DFT results

ωB97M-V//r2SCAN+rVV10 predicts that imidazole adsorbed on Si(100)-(2×1), with one Cl on each dimer atom (molecular adsorbate, areal density 0.85 nm⁻²) (remark: not checked against measurements; a bond of the surface opens) has an adsorption energy E_ads (negative = exothermic) of -0.68 eV.

r²SCAN gives the non-dissociated screw dislocation in InAs (F-43m) (Burgers vector 1/2⟨110⟩, line along ⟨110⟩, core structure: glide set, reconstructed with a double period, dipole array with cores 21 Å apart) (remark: not checked against measurements) a core energy for a core radius of one Burgers vector of 0.329 eV/Å, a dislocation line energy (core + elastic) of 0.604 eV/Å, a prelogarithmic factor Kb²/4π of 0.249 eV/Å and a volume change per unit length of dislocation of 2.2 Å³/Å.

TASK on r2SCAN geometries predicts that the deformation-type intrinsic stacking fault (I2) on (0001) in ZnO (P6_3mc) (repeat distance 47 Å) (remark: not checked against measurements) has a calculated decrease in band gap of 0.076 eV, a ΔEv relative to the perfect crystal of 0.041 eV and a conduction band minimum relative to that of the pristine bulk of -0.036 eV.

HSE06 + transition-state theory with r2SCAN prefactors gives an O vacancy in amorphous In-Ga-Zn oxide (In:Ga:Zn = 2:3:1) (remark: a learned potential made the glass; not checked against measurements) a sample-to-sample spread (σ) of the diffusion activation energy Ea, q = +2, over 100–400 °C of 0.31 eV.

PBEsol + Landauer transport predicts that Si substituting for Al at the Σ3 (111)[1-10] symmetric tilt grain boundary in CsCl-type RuAl (1.62 solute atoms per nm²) (remark: the same calculation in r2SCAN missed its lab check on pure metals' clean boundaries; the solute hardly binds there; the solute's site lies off the boundary plane; may not be converged) has a solute-induced increase in specific grain boundary resistance of -0.050 fΩ m², an area-normalized resistance of 1.45 fΩ m², an average electron reflection coefficient of 66.7 % and a ballistic Landauer conductance per unit area of 0.4601 ×10¹⁵ S/m².

r2SCAN+rVV10 gives H2O on a-HfO2 with 6.7 F per nm² (molecular adsorbate, areal density 0.84 nm⁻²) (remark: one small patch, and a learned potential made the glass; the surface is metastable, as it has a lower form; a bond of the surface opens) a surface preparation energy (distortion to the adsorption geometry) of 0.32 eV, an adsorbate deformation energy of 0.03 eV, a ΔE_int of the deformed adsorbate and slab of -1.71 eV, a nonlocal correlation contribution to the adsorption energy (dispersion) of -0.10 eV, a ΔZPE_ads of 0.12 eV and a top harmonic vibrational wavenumber of the adsorbate of 3797 cm⁻¹.

When Ag (Fm-3m) is measured, the electron–phonon coupling constant is 0.1 (empirical, from tunnelling, Tc and specific heat). PBEsol gives 4H-Ag (P63/mmc) (remark: not checked against measurements) an electron-phonon coupling parameter of 0.131, a λtr (∥ a) of 0.127, a λtr,c of 0.123 and an Allen-Dynes logarithmic average phonon frequency of 12.4 meV.

r2SCAN+rVV10 with PBEsol's Born charges and ε∞ gives rutile TiO2 with 2 Sc for Ti and 1 Mo for Ti in 8 formula units (lowest arrangement found, stress-free, space group Imm2, the ideal rutile cell's axes a ≤ b, single domain at 0 K and fixed strain) (remark: this method missed its lab check; the cell is polar, so this may be a frozen ferroelectric's response; undoped rutile TiO2 comes out much too soft) a lowest principal static dielectric constant of 21.2, a principal static dielectric constant ε2 (ε1 ≤ ε2 ≤ ε3) of 49.3 and a largest principal static dielectric constant of 85.9.

PBE0-D3(BJ)//ωB97X-D3(BJ) predicts that the gas-phase dissociative ionization e⁻ + MoMeCl4 → MoMeCl3⁺ + Cl + 2 e⁻ (remark: not checked against measurements) has an Eth (thermochemical, 0 K) of 10.52 eV.

PBE0-D3(BJ)//ωB97X-D3(BJ) predicts that gaseous MoCl4(NMe2) (name: tetrachloro(dimethylamido)molybdenum) (remark: not checked against measurements) has a vertical ionization potential of 8.50 eV, a first adiabatic ionization energy of 8.26 eV, a vertical EA of 3.21 eV, an electron affinity E(optimized neutral) − E(optimized anion) of 3.47 eV and a vertical detachment energy of the anion of 3.64 eV.

PBEsol on r2SCAN geometries predicts that the (111) coherent twin boundary in AlSb (F-43m) (rotation twin, 2% biaxial tensile strain in the plane) has a potential energy offset for electrons across the fault, cation-face side minus anion-face side of 0.009 eV.

HSE06-D3//r2SCAN+rVV10 predicts that SiH4 on AlN(10-10) with every top Al capped by one NH2 and every top N capped by one H (molecular adsorbate, areal density 1.08 nm⁻²) (remark: not checked against measurements) has an adsorption energy E_ads (negative = exothermic) of -0.32 eV.

r2SCAN+rVV10 gives HNMe2 adsorbed on bare NiAl(110) (molecular adsorbate, areal density 1.08 nm⁻²) a surface preparation energy (distortion to the adsorption geometry) of 0.13 eV, an adsorbate deformation energy of 0.04 eV, a ΔE_int of the deformed adsorbate and slab of -1.38 eV and a nonlocal correlation contribution to the adsorption energy (dispersion) of -0.28 eV.

rev-vdW-DF2 predicts that the reaction ZrI4* + SiCl3* → ZrI3* + SiCl3I* on Si-terminated ZrSi2(021) (axes c < a < b) (remark: this method missed its lab check; close to its periodic image, so may depend on the cell's size; the top lies below the separated reactants or products) has an activation energy Ea (reference: reactants adsorbed separately) of 0.66 eV.

HSE06 on r2SCAN+rVV10 geometries predicts that a substrate-free ZrO2 film with a thickness of 6 cation layers, cut parallel to the (001) plane of the polar Pca21 crystal (polar c axis, 1 HF adsorbed on each surface per 27 Å² cell, surfaces labeled by the as-cut polarization) (remark: not checked against measurements; the film left that phase as it relaxed, and what it became depends on the search; rough, as the bare film leaves this phase) has a reaction energy per HF taken up by the bare film (negative if exothermic) of -2.465 eV.

r2SCAN+rVV10 predicts that a rearranged form of bare C54-TiSi2(001), after adsorbing 15.3 Cl per nm² (1.57 nm^2 surface supercell) (remark: a rebuilt layer, which a real surface needn't reach; from a provisional projection) has a ⟨ICOHP⟩ of Cl–Si bonds, added Cl bound to 1 Si of -7.44 eV and a ⟨ICOBI⟩(Cl–Si), added Cl, CN_Si = 1 of 0.91.